[DFT (r2SCAN)] rhombohedral Cd3Zn2S3Se2 [#160], (11-20)-oriented surface, thickness t = 8.1 Å: average nearest-neighbor distance = 2.407 angstrom, slab thickness between the outermost nuclei = 6.968 angstrom, minimum distance between any two atoms = 2.256 angstrom